DFT results

TASK gives CsAuSe2 [P4/mbm] (remark: doubtful) a hole eff. mass (directional harmonic avg.) of 1.333 m0.

LDA predicts that Mg2Ge2P3As [C2, No. 5] has a hole eff. mass (directional harmonic avg.) of 0.239 m0.

WC predicts that KMg4As3 [R-3m, No. 166] (on the lattice of KMg4Sb3) (remark: doubtful: the gap is so narrow that the bands may be inverted) has a hole eff. mass (directional harmonic avg.) of 0.156 m0.

TM gives Sr3Ga3Ge2TaO14 [P321] (remark: doubtful) a hole eff. mass (directional harmonic avg.) of 3.267 m0.